| Formula | Symmetry | System | Functional | Remark | Distance from the Fe atom to its nearest neighbour, As (charge +2) [Å] |
|---|---|---|---|---|---|
| cubic ordered In0.75Al0.25As | No. 215 | iron interstitial defect, chemically ordered alloy | DD-RSH-CAM | this charge state isn't settled | 2.53 |